When P213 PdGa(100) on Fm-3m Co(100) is calculated with r²SCAN+rVV10, the work of separation per unit area is 3.30 J m⁻², the shortest interatomic distance across the interface is 2.43 Å and the Φ(PdGa) − Φ(Co) is 0.15 eV. We ran r²SCAN+rVV10 on Pb (111) in contact with NbB (010) and found that its interface separation energy is 2.68 J m⁻², its metal–substrate work of adhesion Wa (not exceeding 2σ_metal) is 0.93 J m⁻², its equilibrium contact angle is 0 degrees and its interfacial distance is 2.19 Å. When the AlGaN2 (100) [Pmc2_1] [wurtzite (11-20)]/InGaN2 (010) [Pmc2_1] [wurtzite (10-10)] interface is calculated with r²SCAN+rVV10, the work of separation per unit area is 2.05 J m⁻², the shortest interatomic distance across the interface is 1.55 Å and the interface dipole potential is -0.27 eV. When the NbIr (100) [P4/mmm]/Bi2Al4O9 (010) [Pbam] interface is calculated with r²SCAN+rVV10 (remark: this method failed a lab check: work of separation), the work of separation per unit area is 2.51 J m⁻². We ran r²SCAN+rVV10 on the CuGaS2 (110) [I-42d]/BeSe (110) [F-43m] interface and found that its work of separation per unit interface area is 1.40 J m⁻², its shortest interatomic distance across the interface is 2.06 Å and its interface dipole energy is 0.03 eV. We ran r²SCAN+rVV10 on Fm-3m Al(111) on P63/mmc Zr(0001) and found that its work of separation per unit area is 3.22 J m⁻², its shortest interatomic distance across the interface is 2.72 Å and its Φ(Al) − Φ(Zr) is -0.29 eV. When Ag (001) in contact with MoSi2 (110) is calculated with r²SCAN+rVV10, the interface separation energy is 2.05 J m⁻², the metal–substrate work of adhesion Wa (not exceeding 2σ_metal) is 2.05 J m⁻², the equilibrium contact angle is 54 degrees and the interfacial distance is 2.34 Å. We ran r²SCAN+rVV10 on the MoP (10-10) [P-6m2]/FeF2 (001) [P4_2/mnm] interface (remark: this method failed a lab check: work of separation) and found that its work of separation per unit area is 1.52 J m⁻². We ran r²SCAN+rVV10 on Fm-3m Ag(111) on I41/amd TiO2(101) (remark: this method failed a lab check: work of separation) and found that its work of separation per unit area is 0.70 J m⁻². We ran r²SCAN+rVV10 on Fm-3m Co2FeAl(111) on Fm-3m PtIn2(111) and found that its work of separation per unit area is 2.65 J m⁻², its shortest interatomic distance across the interface is 2.49 Å and its Φ(Co2FeAl) − Φ(PtIn2) is -0.32 eV. When P-4m2 AlGaAs2(001) [zincblende (100)] on P42/mnm MgF2(100) is calculated with r²SCAN+rVV10, the work of separation per unit area is 0.21 J m⁻², the shortest interatomic distance across the interface is 2.26 Å and the interface dipole potential is 0.20 eV. We ran r²SCAN+rVV10 on I4/mcm W2B(001) on P-31m PbSb2O6(10-12) (remark: this method failed a lab check: work of separation) and found that its work of separation per unit area is 2.98 J m⁻². When the CdSnP2 (100) [I-42d]/Ba2MgWO6 (100) [Fm-3m] interface is calculated with r²SCAN+rVV10, the work of separation per unit area is 0.64 J m⁻², the shortest interatomic distance across the interface is 1.64 Å and the interface dipole potential is 2.60 eV. When Cu(001) on B-ended ReB2(0001) (rhenium diboride structure) is calculated with r²SCAN+rVV10, the interface separation energy is 2.91 J m⁻², the metal–substrate work of adhesion Wa (not exceeding 2σ_metal) is 2.91 J m⁻², the equilibrium contact angle is 64 degrees and the interfacial distance is 1.73 Å. When TiAl (101) in contact with OsB2 (110) is calculated with r²SCAN+rVV10 (remark: this method failed its lab check), the interface separation energy is 4.18 J m⁻², the metal–substrate work of adhesion Wa (not exceeding 2σ_metal) is 4.09 J m⁻² and the equilibrium contact angle is 0 degrees. When Fm-3m PbSe(100) on P42/m PdS(001) is calculated with r²SCAN+rVV10, the work of separation per unit area is 0.97 J m⁻², the shortest interatomic distance across the interface is 2.41 Å and the interface dipole potential is -0.98 eV. We ran r²SCAN+rVV10 on Fm-3m CsH(100) on P63mc BeO(10-10) and found that its work of separation per unit area is 0.73 J m⁻², its shortest interatomic distance across the interface is 1.57 Å and its interface dipole potential is -2.80 eV. When F-43m GaAs(100) on F-43m BN(100) is calculated with r²SCAN+rVV10, the work of separation per unit area is 2.17 J m⁻², the shortest interatomic distance across the interface is 1.89 Å and the interface dipole potential is -1.28 eV. When the Ta (100) [Im-3m]/ScN (100) [Fm-3m] interface is calculated with r²SCAN+rVV10 (remark: this method failed a lab check: work of separation), the work of separation per unit area is 3.95 J m⁻². We ran r²SCAN+rVV10 on P4/nmm BaHCl(001) on P-4m2 AlInP2(100) [zincblende (110)] and found that its work of separation per unit area is 0.34 J m⁻², its shortest interatomic distance across the interface is 2.33 Å and its interface dipole potential is -0.99 eV. We ran r²SCAN+rVV10 on Cr (110) in contact with Al-ended Ta2AlC (0001) and found that its interface separation energy is 3.66 J m⁻², its metal–substrate work of adhesion Wa (not exceeding 2σ_metal) is 3.66 J m⁻² and its interfacial distance is 2.19 Å. When the Ti3AlC2 (0001) [P6_3/mmc]/SrTiN2 (001) [P4/nmm] interface is calculated with r²SCAN+rVV10 (remark: this method failed a lab check: work of separation), the work of separation per unit area is 1.01 J m⁻². We ran r²SCAN+rVV10 on the Ca3SiO (100) [Pnma]/GaP (110) [F-43m] interface and found that its work of separation per unit area is 1.31 J m⁻², its shortest interatomic distance across the interface is 2.25 Å and its interface dipole potential is -2.88 eV. When the MoO2 (010) [P2_1/c]/MoS2 (0001) [R3m] interface is calculated with r²SCAN+rVV10 (remark: this method failed a lab check: work of separation), the work of separation per unit area is 0.22 J m⁻². When F-43m AlAs(110) on P42/mnm Bi2MgO6(110) is calculated with r²SCAN+rVV10, the work of separation per unit area is 5.26 J m⁻², the shortest interatomic distance across the interface is 1.70 Å and the interface dipole potential is -1.59 eV. We ran r²SCAN+rVV10 on Cu (001) in contact with MgSiN2 (010) (remark: this method failed its lab check) and found that its interface separation energy is 1.67 J m⁻², its metal–substrate work of adhesion Wa (not exceeding 2σ_metal) is 1.67 J m⁻² and its equilibrium contact angle is 100 degrees. When P63/mmc Hf(0001) on Pnma ZrGe(110) is calculated with r²SCAN+rVV10, the work of separation per unit area is 3.06 J m⁻², the shortest interatomic distance across the interface is 2.70 Å and the Φ(Hf) − Φ(ZrGe) is 0.92 eV. When the CdSnP2 (110) [I-42d]/CuGaTe2 (110) [I-42d] interface is calculated with r²SCAN+rVV10, the work of separation per unit interface area is 1.34 J m⁻², the shortest interatomic distance across the interface is 2.23 Å and the interface dipole energy is 0.13 eV. When the ZrMo2 (100) [Fd-3m]/AgAuF4 (100) [I4/mcm] interface is calculated with r²SCAN+rVV10 (remark: this method failed a lab check: work of separation), the work of separation per unit area is 6.93 J m⁻². We ran r²SCAN+rVV10 on the Sr (0001) [P6_3/mmc]/VN (100) [Fm-3m] interface and found that its work of separation per unit area is 1.47 J m⁻², its shortest interatomic distance across the interface is 2.55 Å and its Φ(Sr) − Φ(VN) is -0.84 eV. We ran r²SCAN+rVV10 on Fd-3m ZnAl2S4(110) on Pnma YAlO3(100) and found that its work of separation per unit area is 1.12 J m⁻², its shortest interatomic distance across the interface is 1.73 Å and its interface dipole potential is 0.69 eV. We ran r²SCAN+rVV10 on I-42m Zr3GeO8(001) on I4/mmm Ba2HfS4(001) and found that its work of separation per unit area is 0.80 J m⁻², its shortest interatomic distance across the interface is 2.79 Å and its interface dipole potential is 1.43 eV.